DFT results

crystal & system & theory & remark & apparent activation energy relative to the separated reactants [eV] & activation barrier from the adsorbed state [eV] & transition-state destabilization by the inhibitor (positive if raised), inhibited minus uninhibited surface at their respective best sites [eV] & energy of the separated products relative to the separated reactants [eV] \\
\hline
a-HfO2 with a surface OH coverage of 6.7 per nm² & reaction O-H* + HfCl4 → O-HfCl3* + HCl at a full inhibitor layer of methanesulfonic acid (bound by MeSO3H + OH* → CH3SO3* + H2O; 4.2 per nm²), less one molecule per cell,, surface cell area 1.19 nm² & r²SCAN+rVV10 & not checked against measurements; one patch of a glass that a learned potential made; the reference layer relaxed to a lower form & -0.47 & 0.78 & 1.17 & -0.50 \\